Simulation summary

tetragonal scandium gallium germanide (Sc3Ga2Ge3) (I4cm) / r2SCAN meta-GGA / absorptive part of the interband relative permittivity at 0.5 eV 47 / absorptive part of the interband relative permittivity at 0.75 eV 53 / absorptive part of the interband relative permittivity at 1 eV 47 / absorptive part of the interband relative permittivity at 1.25 eV 40 / absorptive part of the interband relative permittivity at 1.5 eV 31 / absorptive part of the interband relative permittivity at 2 eV 27
ScTe2 (Immm) / r2SCAN+rVV10 / absorptive part of the interband relative permittivity at 0.5 eV 14 / absorptive part of the interband relative permittivity at 0.75 eV 12 / absorptive part of the interband relative permittivity at 1 eV 11 / absorptive part of the interband relative permittivity at 1.25 eV 9.6 / absorptive part of the interband relative permittivity at 1.5 eV 6.7 / absorptive part of the interband relative permittivity at 2 eV 5.6
tetragonal Pd-Pt-Ga compound PdPt9Ga2 (P4/mmm) / r2SCAN meta-GGA / absorptive part of the interband relative permittivity at 3 eV 13 / absorptive part of the interband relative permittivity at 5 eV 5.9
orthorhombic La-Y-In-Sn compound LaYInSn (Amm2) / r2SCAN meta-GGA / absorptive part of the interband relative permittivity at 0.5 eV 24 / absorptive part of the interband relative permittivity at 0.75 eV 18 / absorptive part of the interband relative permittivity at 1 eV 15 / absorptive part of the interband relative permittivity at 1.25 eV 13 / absorptive part of the interband relative permittivity at 1.5 eV 14 / absorptive part of the interband relative permittivity at 2 eV 18
Mg2RhTe (Cmcm) / r2SCAN meta-GGA / absorptive part of the interband relative permittivity at 3 eV 8.4 / absorptive part of the interband relative permittivity at 5 eV 8.8
orthorhombic tungsten chromium boride (WCrB) (Pnma) / r2SCAN meta-GGA / absorptive part of the interband relative permittivity at 3 eV 18 / absorptive part of the interband relative permittivity at 5 eV 14
monoclinic La-Ir-Pt compound La3IrPt2 (C2/m) / r2SCAN meta-GGA / absorptive part of the interband relative permittivity at 0.5 eV 22 / absorptive part of the interband relative permittivity at 0.75 eV 25 / absorptive part of the interband relative permittivity at 1 eV 20 / absorptive part of the interband relative permittivity at 1.25 eV 21 / absorptive part of the interband relative permittivity at 1.5 eV 17 / absorptive part of the interband relative permittivity at 2 eV 8.2
cubic yttrium zirconium oxide (Y3ZrO) (Pm-3m) / r2SCAN meta-GGA / absorptive part of the interband relative permittivity at 3 eV 9.7 / absorptive part of the interband relative permittivity at 5 eV 3.9
trigonal Ta-Cr-In compound Ta3Cr8In (P3m1) / r2SCAN meta-GGA / absorptive part of the interband relative permittivity at 0.5 eV 89 / absorptive part of the interband relative permittivity at 0.75 eV 59 / absorptive part of the interband relative permittivity at 1 eV 54 / absorptive part of the interband relative permittivity at 1.25 eV 41 / absorptive part of the interband relative permittivity at 1.5 eV 34 / absorptive part of the interband relative permittivity at 2 eV 34
tetragonal copper titanium molybdenum selenide (Cu6TiMoSe8) (P-42m) / r2SCAN meta-GGA / absorptive part of the interband relative permittivity at 3 eV 8.2 / absorptive part of the interband relative permittivity at 5 eV 4.9
hexagonal C2 Nb4 P1 S1 (P-6m2) / r2SCAN meta-GGA / absorptive part of the interband relative permittivity at 0.5 eV 45 / absorptive part of the interband relative permittivity at 0.75 eV 61 / absorptive part of the interband relative permittivity at 1 eV 64 / absorptive part of the interband relative permittivity at 1.25 eV 39 / absorptive part of the interband relative permittivity at 1.5 eV 23 / absorptive part of the interband relative permittivity at 2 eV 13
trigonal W-Mo-Cr compound WMoCr (P3m1) / r2SCAN meta-GGA / absorptive part of the interband relative permittivity at 0.5 eV 32 / absorptive part of the interband relative permittivity at 0.75 eV 35 / absorptive part of the interband relative permittivity at 1 eV 44 / absorptive part of the interband relative permittivity at 1.25 eV 56 / absorptive part of the interband relative permittivity at 1.5 eV 37 / absorptive part of the interband relative permittivity at 2 eV 31
tetragonal scandium palladium antimonide (ScPd2Sb) (I4/mmm) / r2SCAN meta-GGA / absorptive part of the interband relative permittivity at 0.5 eV 25 / absorptive part of the interband relative permittivity at 0.75 eV 26 / absorptive part of the interband relative permittivity at 1 eV 25 / absorptive part of the interband relative permittivity at 1.25 eV 25 / absorptive part of the interband relative permittivity at 1.5 eV 32 / absorptive part of the interband relative permittivity at 2 eV 24
hexagonal Ba-Hf-Zn compound BaHfZn4 (P6/mmm) / r2SCAN meta-GGA / absorptive part of the interband relative permittivity at 3 eV 10 / absorptive part of the interband relative permittivity at 5 eV 6.2
Ba2Pd4CuGe3 (P-4m2) / r2SCAN meta-GGA / absorptive part of the interband relative permittivity at 3 eV 8.6 / absorptive part of the interband relative permittivity at 5 eV 5.9
hexagonal Hf-Ni-Cu compound Hf3Ni2Cu3 (P-62m) / r2SCAN meta-GGA / absorptive part of the interband relative permittivity at 0.5 eV 72 / absorptive part of the interband relative permittivity at 0.75 eV 60 / absorptive part of the interband relative permittivity at 1 eV 51 / absorptive part of the interband relative permittivity at 1.25 eV 34 / absorptive part of the interband relative permittivity at 1.5 eV 26 / absorptive part of the interband relative permittivity at 2 eV 15